Formula, Theory, Energy of formation [eV/atom]
Ni (nickel), r2SCAN+rVV10, 0.00